{"formula": "WSi2", "sg": "I4/mmm", "case": "tin hopping between interstitial positions", "xc": "optB86b-vdW on r2SCAN geometries", "remark": "not checked against measurements", "migration barrier within the (001) plane [eV]": 2.59, "upper bound on the 3D migration barrier [eV]": 3.82}
{"formula": "Mo_Al defect near the interface between amorphous Al2O3 and the amorphous InGaZnO4 beneath it", "case": "layer: amorphous Al2O3, distance from interface 2: 0.6 Å, bonded atoms: 4 O", "xc": "HISS", "remark": "one site in one model; includes a wider rearrangement of the stack; not converged with the cell's size; an unsure charge correction; the same calculation in HSE06 missed its lab check", "(+3/+2) charge transition level above the a-InGaZnO4 VBM [eV]": 2.78}
{"formula": "baddeleyite (ZrO2)", "case": "nitrogen atom occupying an oxygen lattice site, O sublattice position coordinated by 4 Zr atoms, mean separation 2.21 Å, total spin magnetization 1 μB (charge state 0), 0 μB (charge state -1), metastable state of the 0 defect", "xc": "HSE06", "remark": "one charge is never the lowest (negative U); such values missed their lab check", "reorganisation energy λ for q = 0, starting at the q = -1 equilibrium geometry [eV]": 1.07, "S_HR in charge state 0, from the geometry of charge state -1": 27, "effective vibrational quantum ħΩ at charge 0 along the generalized coordinate Q between charge states 0 and -1 [meV]": 34, "reorganisation energy λ for q = -1, starting at the q = 0 equilibrium geometry [eV]": 1.24, "S_HR in charge state -1, from the geometry of charge state 0": 27, "effective vibrational quantum ħΩ at charge -1 along the generalized coordinate Q between charge states 0 and -1 [meV]": 41}
{"formula": "gas-phase ligand exchange Rh(EtCp)(chd) + AlCl3 → Rh(chd)Cl + Al(EtCp)Cl2", "case": "chd: 1,3-cyclohexadiene", "xc": "ωB97M-V//ωB97X-D3(BJ)", "Eckart transmission coefficient for the highest-energy transition state at 100 °C": 1, "Eckart transmission coefficient for the highest-energy transition state at 200 °C": 1, "Eckart transmission coefficient for the highest-energy transition state at 300 °C": 1, "Eckart transmission coefficient for the highest-energy transition state at 400 °C": 1}
{"formula": "HCOOH* → COOH* + H* on Ru(0001) already carrying 2.9 × 10¹⁴ PF3/cm²", "case": "cell cross-section 1.02 nm^2", "xc": "harmonic transition-state theory on r2SCAN+rVV10//rev-vdW-DF2", "remark": "the same calculation in rev-vdW-DF2 missed its lab check on clean surfaces' barriers; any barrier to entering the layer is left out", "log10 of the reactive sticking probability at 300 °C, assuming no blocking by the layer": 0.0}
{"formula": "monoclinic HfO2", "sg": "P21/c", "case": "Nb on Hf's site next to interstitial H, charge -1, spin 1/2, about C1 symmetry, nucleus: H with 1 Nb at 1.76 Å and 1 Hf at 2.26 Å, part of the defect, 1.76 Å from the atom with the most spin", "xc": "r2SCAN on HSE06 geometries", "isotropic ¹H HFCC a_iso [MHz]": -46.6, "¹H anisotropic hyperfine constant b (A∥ = a + 2b) [MHz]": 8.87, "spin density integrated over the atom's Voronoi cell [electrons]": -0.007}
{"formula": "PtAl2", "sg": "Fm-3m", "case": "fluorite-type structure, under a constant hydrostatic tension of 2 GPa, in tension along [111], other stresses relaxed, stress and strain counted from the hydrostatic state", "xc": "PBEsol", "true stress σ at a tensile strain of 15% [GPa]": 12.5}
{"formula": "reaction ScCp3(g) + 3/2 [AlI3]2(g) + 6 H2(g) → Al3Sc(s) + 3 CpH(g) + 9 HI(g)", "xc": "optB88-vdW//rev-vdW-DF2", "remark": "this method missed its lab check, putting depositions too far uphill", "reaction energy without zero-point or thermal corrections [eV]": 11.89, "Gibbs free energy change at 200 °C for gaseous reactants and products each at 1 bar [eV]": 8.90, "Gibbs free energy change at 300 °C for gaseous reactants and products each at 1 bar [eV]": 8.32, "Gibbs free energy change at 400 °C for gaseous reactants and products each at 1 bar [eV]": 7.75}
{"formula": "the reaction SiHCl3* → SiHCl2* + Cl* on Ru/Si-terminated CsCl-type RuSi(110) precovered with 16.5 Ru per nm²", "case": "0.97 nm² cell", "xc": "RPBE//rev-vdW-DF2", "remark": "the surface itself rearranges; the program warned about an electronic state; an adsorbed state may be short-lived; the saddle is mainly another motion than the bond's breaking; further bonds break past the saddle", "E_TS − E(separately adsorbed products) [eV]": 2.41}
{"formula": "amorphous InZnO_x (In/Zn = 1/1)", "case": "O atom (bonded to 4 In; 3.83 Å from the defect) at interstitial H (charge +1; as a hydroxyl; nearest metals Zn at 2.5 Å, Zn at 2.5 Å, In at 2.7 Å, In at 3.0 Å and In at 3.0 Å)", "xc": "r2SCAN", "remark": "not checked against measurements; a learned potential made the glass; without the cell's charged background, about 0.2 eV higher per unit of positive charge; with the core hole its sign may differ", "O 1s XPS binding energy shift (initial-state approximation) referenced to the mean of all O sites in the defect-free film [eV]": 0.14, "initial-state chemical shift of the O 1s XPS binding energy from the same atom's defect-free value [eV]": 0.01}
{"formula": "hydroxylated α-Al2O3(1-102), with 4.1 terminal OH and 4.1 bridging OH per nm², after adsorbing 0.8 HCl per nm²", "case": "removal of one surface atom as H2O(g), 1.22 nm^2 surface supercell", "xc": "HSE06//r2SCAN+rVV10", "remark": "not checked against measurements; an upper bound; the starting surface has a lower form", "lowest removal energy found among the sites, with any ligands supplied by the surface [eV]": 1.52}
{"formula": "ZnTe", "sg": "F-43m", "case": "(111)[11-2] shear loading, all other σ_ij = 0", "xc": "r2SCAN", "remark": "not checked against measurements; another distortion may set in much earlier", "critical engineering shear strain at the stress peak [%]": 56}
{"formula": "clean Ge(111)-2×2 with adatoms", "case": "reaction SbH3(g) → SbH2* + H* (dissociative adsorption; SbH2 goes to the Ge adatom and H to the Ge rest atom) at an adatom and the nearest rest atom (bare Ge and bare Ge), 1.66 nm² cell", "xc": "r2SCAN+rVV10", "remark": "this method missed its lab check on barriers; a barrierless path may exist; a lower path may exist", "E_a from the adsorbed state [eV]": 0.28, "transition state energy with respect to the isolated reactants [eV]": -0.05, "activation energy for the back reaction [eV]": 1.28, "overall energy barrier (largest rise from any state to a later one) [eV]": 0.28}
{"formula": "otherwise H-covered 3C-SiC(001)-2×1", "case": "reaction SiCl2(g) → SiCl2* (addition to dangling bonds; the Si atom bridges the two sites) at the two atoms of one dimer (bare Si and bare Si), periodic surface cell, 1.52 nm²", "xc": "r2SCAN+rVV10", "remark": "this method missed its lab check on barriers; no saddle was found", "barrier height with respect to the start of the path [eV]": 0.00}
{"formula": "atomic Ni incorporated interstitially in a-C:H ([H] = 36 at.%)", "case": "q = +2 e, Fermi level in mid-gap, arithmetic mean over the global-minimum sites of the cells", "xc": "DD-PBE0 on r2SCAN geometries", "remark": "not checked against measurements; the glass is a bond-switching model; charge or spin leaves the guest in some cells; an electronic state is unsure", "E_sol (ref. free Ni atom) [eV]": 1.48}
{"formula": "regular Hf–O bond, near-interface, HfO2 on Ge(001)", "case": "1.8 Å into the amorphous HfO2 from interface 1, the upper (001) face of Ge against HfO2, total charge 0, reaction: Hf-O + H2 → Hf-H + H-O", "xc": "HISS", "remark": "one path at one site in one model; an end point may not be fully relaxed; not checked against measurements", "ΔE_rxn [eV]": 1.13}